| formula | space group | system | theory | result | measured |
|---|---|---|---|---|---|
| Cd3HgTe4 | P3m1 | (11-20) surface, 9.2 Å film | r²SCAN | calculated smallest direct gap 1.722 eV | Cd0.75Hg0.25Te (alloy, F-43m): optical gap = 1.03 eV (film, electrodeposited, annealed at 300 C, optical absorption) |
| EuZnSbF | P4/nmm | (101) surface, 7.7 Å film | SevenNet-0 (machine-learned potential) | E_surf 0.4 J/m2 | - |